Calculated properties

According to r2SCAN on HSE06 geometries, a defect pair of interstitial Cu and N replacing O in m-HfO$_{2}$ (charge -1, spin 1/2, on the O site with 4 Hf at a mean 2.20 Å, about C1 symmetry, nucleus: Hf with 7 O at 2.03 to 2.29 Å, 4.3 Å from the atom with the most spin) (remark: hardly checked against measurements for such a metal; this charge is never the stable one; the orbital term is left out, and may be large; the isotropic part lacks core polarization) has a ¹⁷⁷Hf Fermi contact hyperfine interaction of 39.1 MHz and an axial part (A∥ − A$_{iso}$)/2 of the ¹⁷⁷Hf hyperfine tensor of 1.15 MHz.